r2SCAN+DMFT at 600 K with a fixed double counting, paramagnetic, from the conductivity under 0.5 eV predicts that cubic Zr<sub>6</sub>Co<sub>16</sub>Ge<sub>7</sub> (Fm-3m, no. 225) has a DMFT plasma frequency from the optical conductivity below 0.5 eV of 3.75 eV.

r2SCAN+rVV10 predicts that Ag2CdGeSeS3 (Cm) has a calculated VBM–CBM gap of 0.8 eV.

r2SCAN gives orthorhombic K<sub>2</sub>CuSb (Cmcm, no. 63) (gap: HSE06, wavelength: 589, thickness: 500) a calculated Kane energy at the minimum direct band gap of 0.30 eV.

r2SCAN, from the optical spectrum predicts that cubic Co<sub>4</sub>Ga<sub>3</sub>Ge (Im-3m, no. 229) has a plasma frequency of the Drude term of 4.65 eV.